Relaxed structures from a DFT study of Mg on Hf's site next to Ta on Hf's site in HfZrO4 (Pc)

They can include metastable forms and reference structures, such as a clean host or a free molecule. Learned potentials proposed many of the starting structures, and made any amorphous part.

A periodic cell (Hf22MgO96TaZr24, charge -2, net moment 1 μB), relaxed in DD-r2SCAN (20.5% exact exchange):
144
Lattice="-5.2573 -10.0683 5.0593 -5.2122 5.0342 -10.1186 5.2723 -5.0342 -10.1186" pbc="T T T"
Zr -0.121 -1.235 -17.637
O -1.468 -5.007 -16.503
O -1.358 0.213 -16.421
O -0.711 -2.188 -15.913
Ta -2.375 -6.188 -15.153
Hf -2.37 -1.201 -15.177
Mg 0.256 -3.785 -15.062
O -3.814 -5.266 -13.907
O -1.219 -4.808 -13.924
O -3.796 -0.185 -13.925
O -1.164 0.193 -13.916
O -1.909 -7.169 -13.412
O -4.512 -2.884 -13.371
O -4.523 -7.914 -13.344
O -1.914 -2.13 -13.332
O 0.745 -2.858 -13.235
Zr -0.119 -6.144 -12.708
Zr -2.724 -3.877 -12.684
Zr 2.473 -3.857 -12.651
Zr -2.742 1.167 -12.657
Zr -2.742 -8.886 -12.639
Zr -5.359 -6.209 -12.636
Zr -0.118 -1.195 -12.634
O -3.996 -10.228 -11.375
O -1.38 -9.888 -11.371
O -3.978 -5.213 -11.372
O 1.25 -5.229 -11.364
O -1.354 -4.832 -11.378
O 3.877 -4.843 -11.369
O -3.987 -0.19 -11.389
O -1.375 0.199 -11.365
O -0.696 -7.217 -10.856
O -3.308 2.187 -10.852
O -3.309 -7.872 -10.828
O -5.92 -7.201 -10.806
O -3.294 -2.854 -10.812
O 1.958 -2.877 -10.764
O -5.919 -2.18 -10.846
O -0.673 -2.16 -10.782
Hf -2.435 -11.263 -10.118
Hf -5.043 -8.895 -10.113
Hf 0.193 -8.885 -10.119
Hf -2.405 -6.196 -10.123
Hf 2.83 -6.202 -10.113
Hf 0.208 -3.86 -10.114
Hf -5.027 -3.848 -10.106
Hf -2.422 -1.165 -10.108
Hf -5.038 1.167 -10.131
O -3.8 -10.251 -8.857
O -3.794 -5.222 -8.853
O 1.44 -5.223 -8.854
O -6.411 -4.857 -8.853
O -1.176 -4.848 -8.857
O -3.811 -0.176 -8.876
O -6.415 0.196 -8.87
O -1.173 -9.873 -8.847
O 4.066 -4.861 -8.843
O -1.178 0.179 -8.848
O -7.138 -2.189 -8.356
O -4.523 2.18 -8.357
O -1.903 -12.229 -8.303
O -4.529 -7.909 -8.297
O 0.7 -7.905 -8.31
O -7.15 -7.199 -8.303
O -1.912 -7.196 -8.311
O 3.32 -7.207 -8.316
O -4.531 -2.876 -8.289
O 0.704 -2.88 -8.282
O -1.918 -2.158 -8.29
Zr -0.133 -11.248 -7.579
Zr -2.754 -8.895 -7.585
Zr 2.491 -8.907 -7.563
Zr -5.379 -6.216 -7.58
Zr -0.13 -6.216 -7.582
Zr 2.488 -3.863 -7.583
Zr -7.99 -3.83 -7.564
Zr -2.764 -3.849 -7.575
Zr -0.144 -1.177 -7.573
Zr -5.369 -1.145 -7.546
Zr -2.805 1.18 -7.532
O -4.001 -10.26 -6.306
O 1.204 -10.252 -6.302
O -1.395 -9.884 -6.309
O -9.254 -5.214 -6.305
O -4.006 -5.23 -6.312
O 1.239 -5.22 -6.319
O -6.631 -4.868 -6.31
O -1.384 -4.853 -6.318
O -3.959 -0.241 -6.337
O -1.362 0.205 -6.307
O -0.704 -12.248 -5.752
O -3.323 -7.891 -5.763
O 1.897 -7.891 -5.766
O -5.937 -7.219 -5.759
O -0.71 -7.222 -5.771
O -8.575 -2.818 -5.791
O 1.923 -2.848 -5.759
O -5.966 -2.219 -5.771
O -0.71 -2.176 -5.765
O -3.318 2.22 -5.809
O -3.314 -2.878 -5.741
Hf 0.182 -8.91 -5.058
Hf -2.438 -6.205 -5.058
Hf 0.186 -3.858 -5.062
Hf -2.474 -1.136 -5.064
Hf 0.19 -13.933 -5.041
Hf -2.435 -11.245 -5.046
Hf -5.065 -8.907 -5.049
Hf -7.683 -6.216 -5.043
Hf -5.059 -3.866 -5.049
O -3.818 -10.258 -3.789
O -1.204 -9.88 -3.79
O -9.034 -5.201 -3.794
O -3.817 -5.227 -3.791
O -6.434 -4.843 -3.788
O -1.198 -4.848 -3.807
O -3.812 -0.201 -3.771
O -1.198 0.188 -3.8
O -1.92 -7.199 -3.254
O 0.696 -2.868 -3.254
O -1.925 -12.224 -3.224
O -4.54 -7.909 -3.244
O -7.155 -7.203 -3.247
O -4.561 -2.867 -3.245
O -1.926 -2.161 -3.239
Zr -2.77 -8.89 -2.522
Zr -5.399 -6.219 -2.517
Zr -0.144 -6.214 -2.541
Zr -2.783 -3.839 -2.525
Zr -0.158 -1.172 -2.525
O -4.027 -5.213 -1.252
O -1.398 -4.849 -1.271
O -4.01 -10.257 -1.25
O -1.393 -9.873 -1.249
O -3.335 -7.881 -0.721
O -5.939 -7.205 -0.696
O -3.334 -2.856 -0.701
O -0.721 -2.185 -0.723
Hf -2.445 -11.232 0.012
Hf -5.068 -8.898 0.007
Hf -2.441 -6.2 0.003
O -3.825 -10.246 1.271
O -3.824 -5.225 1.268
O -4.561 -7.902 1.807

A periodic cell (Hf22MgO96TaZr24, net moment 1 μB), relaxed in r2SCAN:
144
Lattice="-5.2808 -10.1022 5.078 -5.2348 5.0511 -10.1561 5.2962 -5.0511 -10.1561" pbc="T T T"
Zr -0.122 -1.16 -17.764
O -1.385 -4.814 -16.467
O -1.299 0.176 -16.498
O -0.632 -2.323 -15.929
Hf -2.418 -6.221 -15.233
Ta 0.215 -3.845 -15.235
Mg -2.355 -1.116 -15.091
O -3.769 -5.22 -13.972
O -1.094 -4.827 -14.014
O -3.83 -0.184 -13.967
O -1.149 0.22 -13.925
O 0.709 -2.907 -13.508
O -4.526 -7.933 -13.418
O -1.899 -7.194 -13.417
O -4.557 -2.909 -13.382
O -1.889 -2.17 -13.306
Zr -2.747 -8.914 -12.687
Zr -5.39 -6.256 -12.665
Zr -0.104 -6.232 -12.696
Zr 2.528 -3.877 -12.711
Zr -2.75 -3.827 -12.663
Zr -0.15 -1.176 -12.696
Zr -2.752 1.145 -12.724
O -3.979 -10.334 -11.407
O -1.362 -9.906 -11.405
O -4.016 -5.25 -11.403
O 1.27 -5.24 -11.433
O -1.369 -4.872 -11.431
O 3.895 -4.852 -11.421
O -3.997 -0.194 -11.395
O -1.373 0.194 -11.395
O -3.322 -7.925 -10.871
O -0.68 -7.241 -10.866
O 1.935 -2.85 -10.92
O -5.951 -2.191 -10.86
O -3.315 2.19 -10.858
O -5.948 -7.242 -10.846
O -3.318 -2.873 -10.826
O -0.676 -2.183 -10.833
Hf -5.084 -8.967 -10.157
Hf 0.205 -8.929 -10.158
Hf -2.434 -6.232 -10.16
Hf 2.846 -6.222 -10.171
Hf -5.069 -3.883 -10.157
Hf 0.216 -3.873 -10.155
Hf -2.42 -11.267 -10.145
Hf -2.42 -1.174 -10.146
Hf -5.041 1.188 -10.15
O -3.816 -10.3 -8.887
O -1.177 -9.919 -8.884
O -3.814 -5.244 -8.886
O 1.462 -5.248 -8.914
O -6.447 -4.853 -8.879
O -1.184 -4.851 -8.903
O 4.087 -4.873 -8.906
O -3.808 -0.197 -8.859
O -6.445 0.192 -8.889
O -1.177 0.195 -8.875
O 3.362 -7.227 -8.357
O 0.729 -2.875 -8.362
O -1.92 -12.267 -8.331
O -4.546 -7.932 -8.331
O 0.732 -7.935 -8.323
O -7.191 -7.208 -8.318
O -1.914 -7.224 -8.343
O -4.567 -2.885 -8.332
O -7.193 -2.151 -8.332
O -1.925 -2.165 -8.323
O -4.541 2.176 -8.331
Zr 2.51 -8.926 -7.676
Zr -0.132 -11.283 -7.599
Zr -2.775 -8.918 -7.614
Zr -5.403 -6.245 -7.612
Zr -0.122 -6.205 -7.631
Zr -8.031 -3.866 -7.615
Zr -2.773 -3.874 -7.621
Zr 2.518 -3.919 -7.564
Zr -5.409 -1.196 -7.617
Zr -0.131 -1.205 -7.609
Zr -2.769 1.192 -7.611
O 1.174 -5.171 -6.401
O -4.03 -10.285 -6.33
O 1.246 -10.243 -6.336
O -1.401 -9.919 -6.317
O -9.286 -5.23 -6.332
O -4.038 -5.227 -6.332
O -6.666 -4.853 -6.325
O -1.425 -4.887 -6.341
O -4.119 -0.109 -6.301
O -1.427 0.173 -6.328
O -0.7 -12.286 -5.779
O -3.314 -7.906 -5.786
O 1.916 -7.808 -5.792
O -0.627 -7.253 -5.784
O -5.956 -7.23 -5.763
O 1.938 -2.854 -5.777
O -8.611 -2.838 -5.797
O -3.362 -2.83 -5.808
O -5.979 -2.178 -5.794
O -0.705 -2.205 -5.785
O -3.353 2.15 -5.715
Hf 0.189 -13.977 -5.077
Hf -2.459 -11.295 -5.065
Hf -5.076 -8.934 -5.074
Hf -7.713 -6.23 -5.076
Hf -2.45 -6.218 -5.071
Hf -5.086 -3.874 -5.083
Hf 0.209 -3.907 -5.076
Hf -2.429 -1.194 -5.065
Hf 0.155 -8.964 -5.033
O -3.822 -10.282 -3.805
O -1.196 -9.935 -3.793
O -9.098 -5.234 -3.807
O -3.83 -5.238 -3.82
O -6.463 -4.854 -3.804
O -1.215 -4.851 -3.818
O -3.823 -0.181 -3.832
O -1.186 0.187 -3.81
O -1.935 -12.293 -3.254
O -4.565 -7.928 -3.256
O -1.924 -7.222 -3.271
O -4.562 -2.882 -3.265
O 0.707 -2.871 -3.26
O -1.937 -2.158 -3.253
O -7.21 -7.21 -3.243
Zr -0.119 -6.214 -2.562
Zr -2.784 -8.914 -2.528
Zr -5.415 -6.232 -2.539
Zr -2.775 -3.873 -2.536
Zr -0.131 -1.187 -2.536
O -4.056 -10.284 -1.252
O -4.034 -5.24 -1.265
O -1.392 -4.859 -1.263
O -1.418 -9.918 -1.248
O -3.359 -7.906 -0.708
O -6.005 -7.254 -0.722
O -3.347 -2.868 -0.703
O -0.71 -2.189 -0.715
Hf -2.461 -11.283 0.016
Hf -5.098 -8.928 0.002
Hf -2.443 -6.23 -0.018
O -3.842 -10.28 1.27
O -3.842 -5.245 1.253
O -4.588 -7.928 1.817

A periodic cell (Hf22MgO96TaZr24, charge -1), relaxed in r2SCAN:
144
Lattice="-5.2808 -10.1022 5.078 -5.2348 5.0511 -10.1561 5.2962 -5.0511 -10.1561" pbc="T T T"
Zr -0.122 -1.162 -17.769
O -1.339 -4.856 -16.468
O -1.31 0.157 -16.5
O -0.604 -2.339 -15.947
Hf -2.417 -6.225 -15.235
Ta 0.218 -3.859 -15.244
Mg -2.417 -1.227 -15.122
O -3.769 -5.23 -13.962
O -1.095 -4.829 -14.011
O -3.842 -0.196 -13.975
O -1.157 0.208 -13.932
O 0.707 -2.911 -13.513
O -4.529 -7.932 -13.419
O -1.9 -7.196 -13.411
O -4.553 -2.897 -13.384
O -1.888 -2.172 -13.294
Zr -2.751 -8.912 -12.687
Zr -5.391 -6.234 -12.691
Zr -0.105 -6.234 -12.691
Zr 2.526 -3.871 -12.706
Zr -2.749 -3.837 -12.672
Zr -0.154 -1.18 -12.704
Zr -2.755 1.13 -12.737
O -3.984 -10.336 -11.409
O -1.365 -9.913 -11.413
O -4.018 -5.25 -11.402
O 1.264 -5.234 -11.429
O -1.371 -4.871 -11.427
O 3.89 -4.86 -11.423
O -3.999 -0.199 -11.398
O -1.373 0.192 -11.399
O -3.325 -7.93 -10.868
O -5.953 -7.249 -10.858
O -0.687 -7.246 -10.875
O 1.938 -2.845 -10.917
O -5.951 -2.187 -10.855
O -3.314 2.183 -10.86
O -3.315 -2.877 -10.824
O -0.672 -2.182 -10.826
Hf -2.423 -11.27 -10.15
Hf -5.1 -8.974 -10.161
Hf 0.215 -8.925 -10.15
Hf -2.435 -6.237 -10.16
Hf 2.844 -6.223 -10.166
Hf -5.068 -3.878 -10.155
Hf 0.22 -3.872 -10.146
Hf -2.418 -1.179 -10.149
Hf -5.048 1.18 -10.144
O -3.82 -10.304 -8.891
O -1.185 -9.92 -8.897
O -3.815 -5.248 -8.886
O 1.471 -5.24 -8.909
O -6.445 -4.86 -8.88
O -1.178 -4.861 -8.895
O 4.09 -4.867 -8.907
O -3.798 -0.199 -8.861
O -6.426 0.18 -8.884
O -1.176 0.192 -8.877
O 0.707 -7.921 -8.355
O 3.365 -7.222 -8.359
O 0.73 -2.871 -8.358
O -1.924 -12.268 -8.336
O -4.558 -7.94 -8.336
O -7.192 -7.218 -8.324
O -1.931 -7.224 -8.345
O -4.565 -2.889 -8.332
O -7.192 -2.161 -8.325
O -1.921 -2.166 -8.322
O -4.534 2.174 -8.331
Zr -0.128 -11.273 -7.61
Zr -2.777 -8.921 -7.616
Zr 2.48 -8.859 -7.551
Zr -5.405 -6.253 -7.613
Zr -0.128 -6.218 -7.601
Zr -8.03 -3.871 -7.611
Zr -2.775 -3.874 -7.623
Zr 2.52 -3.916 -7.559
Zr -5.411 -1.187 -7.618
Zr -0.124 -1.199 -7.611
Zr -2.762 1.188 -7.613
O 1.156 -5.147 -6.405
O -4.027 -10.29 -6.334
O 1.248 -10.317 -6.325
O -1.387 -9.911 -6.337
O -9.291 -5.238 -6.332
O -4.043 -5.23 -6.333
O -6.67 -4.867 -6.329
O -1.439 -4.866 -6.333
O -4.093 -0.122 -6.303
O -1.413 0.177 -6.331
O -0.704 -12.296 -5.788
O -3.347 -7.908 -5.793
O 1.908 -7.912 -5.812
O -5.964 -7.234 -5.763
O -0.718 -7.23 -5.776
O -8.598 -2.863 -5.78
O -3.358 -2.832 -5.803
O 1.935 -2.849 -5.773
O -5.98 -2.197 -5.793
O -0.7 -2.195 -5.783
O -3.337 2.138 -5.717
Hf 0.189 -13.975 -5.077
Hf -2.439 -11.277 -5.071
Hf -5.076 -8.937 -5.078
Hf 0.231 -8.893 -5.074
Hf -7.719 -6.238 -5.078
Hf -2.457 -6.228 -5.079
Hf -5.088 -3.879 -5.083
Hf 0.199 -3.905 -5.076
Hf -2.426 -1.19 -5.069
O -3.821 -10.281 -3.809
O -1.19 -9.918 -3.808
O -9.099 -5.238 -3.805
O -3.843 -5.239 -3.811
O -6.468 -4.854 -3.807
O -1.226 -4.846 -3.814
O -3.82 -0.184 -3.828
O -1.183 0.187 -3.811
O -1.934 -12.286 -3.259
O -4.568 -7.931 -3.253
O -1.938 -7.208 -3.256
O -4.565 -2.881 -3.268
O 0.705 -2.877 -3.255
O -1.937 -2.16 -3.256
O -7.206 -7.211 -3.241
Zr -0.133 -6.211 -2.559
Zr -2.773 -8.913 -2.534
Zr -5.413 -6.229 -2.539
Zr -2.781 -3.875 -2.54
Zr -0.134 -1.191 -2.537
O -4.046 -10.282 -1.255
O -1.412 -9.916 -1.251
O -4.032 -5.241 -1.255
O -1.397 -4.853 -1.258
O -3.35 -7.903 -0.696
O -5.998 -7.252 -0.716
O -3.353 -2.854 -0.724
O -0.709 -2.191 -0.712
Hf -2.454 -11.285 0.012
Hf -5.086 -8.925 0.002
Hf -2.448 -6.209 0.011
O -3.84 -10.286 1.27
O -3.84 -5.224 1.278
O -4.586 -7.932 1.823

A periodic cell (Hf22MgO96TaZr24, charge -2, net moment 1 μB), relaxed in r2SCAN:
144
Lattice="-5.2808 -10.1022 5.078 -5.2348 5.0511 -10.1561 5.2962 -5.0511 -10.1561" pbc="T T T"
Zr -0.12 -1.24 -17.704
O -1.473 -5.024 -16.555
O -1.367 0.215 -16.478
O -0.715 -2.2 -15.974
Ta -2.387 -6.206 -15.212
Hf -2.377 -1.206 -15.236
Mg 0.264 -3.801 -15.123
O -3.826 -5.298 -13.959
O -1.222 -4.821 -13.979
O -3.808 -0.189 -13.976
O -1.165 0.196 -13.967
O -1.922 -7.194 -13.47
O -4.546 -7.944 -13.392
O -4.535 -2.897 -13.425
O -1.924 -2.137 -13.385
O 0.747 -2.869 -13.286
Zr -0.119 -6.167 -12.76
Zr -2.753 -8.917 -12.687
Zr -5.384 -6.232 -12.682
Zr -2.736 -3.893 -12.737
Zr 2.486 -3.87 -12.699
Zr -0.118 -1.198 -12.683
Zr -2.753 1.17 -12.707
O -4.017 -10.262 -11.414
O -1.39 -9.921 -11.41
O -3.998 -5.23 -11.411
O 1.253 -5.248 -11.405
O 3.892 -4.858 -11.408
O -1.362 -4.848 -11.418
O -4.008 -0.19 -11.428
O -1.383 0.201 -11.404
O -3.324 -7.894 -10.866
O -0.7 -7.245 -10.896
O -3.309 -2.86 -10.852
O -5.945 -2.19 -10.883
O -3.323 2.198 -10.89
O -5.948 -7.228 -10.842
O 1.967 -2.884 -10.802
O -0.676 -2.17 -10.821
Hf -2.445 -11.301 -10.157
Hf -5.065 -8.925 -10.153
Hf 0.195 -8.914 -10.159
Hf -2.414 -6.216 -10.164
Hf 2.844 -6.223 -10.154
Hf 0.21 -3.874 -10.156
Hf -5.059 1.171 -10.171
Hf -5.047 -3.861 -10.146
Hf -2.43 -1.17 -10.148
O -3.813 -10.289 -8.89
O -1.174 -9.902 -8.88
O -3.806 -5.243 -8.885
O 1.451 -5.244 -8.887
O -6.435 -4.87 -8.886
O -1.176 -4.862 -8.89
O 4.09 -4.876 -8.875
O -3.822 -0.179 -8.909
O -6.439 0.201 -8.899
O -1.177 0.182 -8.88
O -7.173 -2.192 -8.386
O -4.547 2.184 -8.389
O -1.915 -12.268 -8.335
O -4.553 -7.938 -8.328
O 0.7 -7.934 -8.341
O -7.186 -7.221 -8.333
O -1.923 -7.218 -8.343
O 3.331 -7.229 -8.349
O -4.555 -2.889 -8.318
O 0.704 -2.892 -8.314
O -1.93 -2.162 -8.321
Zr -0.133 -11.285 -7.611
Zr -2.765 -8.925 -7.616
Zr 2.503 -8.935 -7.594
Zr -5.402 -6.235 -7.611
Zr -0.13 -6.236 -7.613
Zr -2.775 -3.862 -7.606
Zr 2.5 -3.877 -7.613
Zr -8.024 -3.84 -7.593
Zr -0.142 -1.182 -7.604
Zr -5.388 -1.148 -7.577
Zr -2.814 1.184 -7.565
O -3.98 -0.239 -6.355
O -4.021 -10.296 -6.326
O 1.212 -10.296 -6.316
O -1.402 -9.917 -6.33
O -9.297 -5.227 -6.322
O -4.026 -5.248 -6.331
O 1.241 -5.238 -6.339
O -6.661 -4.882 -6.33
O -1.393 -4.869 -6.338
O -1.371 0.206 -6.327
O -0.706 -12.293 -5.771
O -3.337 -7.915 -5.782
O 1.906 -7.917 -5.786
O -5.962 -7.246 -5.779
O -0.712 -7.25 -5.791
O -3.331 -2.883 -5.762
O 1.931 -2.854 -5.779
O -8.607 -2.815 -5.805
O -5.993 -2.22 -5.782
O -0.714 -2.187 -5.785
O -3.334 2.232 -5.832
Hf 0.191 -13.98 -5.059
Hf -2.443 -11.284 -5.067
Hf -5.085 -8.937 -5.071
Hf 0.183 -8.94 -5.08
Hf -7.715 -6.236 -5.064
Hf -2.447 -6.226 -5.079
Hf -5.079 -3.879 -5.069
Hf 0.189 -3.871 -5.082
Hf -2.483 -1.139 -5.086
O -3.829 -10.296 -3.802
O -1.204 -9.912 -3.804
O -9.068 -5.221 -3.806
O -3.829 -5.247 -3.804
O -6.457 -4.857 -3.801
O -1.198 -4.862 -3.82
O -3.825 -0.203 -3.787
O -1.199 0.192 -3.813
O -4.564 -7.938 -3.257
O -7.19 -7.225 -3.261
O -1.932 -7.221 -3.266
O -4.584 -2.88 -3.257
O 0.695 -2.879 -3.266
O -1.938 -2.165 -3.251
O -1.937 -12.265 -3.237
Zr -0.143 -6.236 -2.554
Zr -2.781 -8.92 -2.534
Zr -5.421 -6.24 -2.529
Zr -2.793 -3.852 -2.537
Zr -0.156 -1.174 -2.537
O -4.048 -5.231 -1.252
O -1.407 -4.865 -1.271
O -4.031 -10.291 -1.25
O -1.403 -9.906 -1.25
O -3.35 -7.903 -0.722
O -5.966 -7.233 -0.698
O -3.349 -2.863 -0.701
O -0.724 -2.194 -0.724
Hf -2.456 -11.269 0.011
Hf -5.089 -8.927 0.005
Hf -2.45 -6.222 0.001
O -3.839 -10.285 1.279
O -3.836 -5.244 1.275
O -4.585 -7.929 1.812
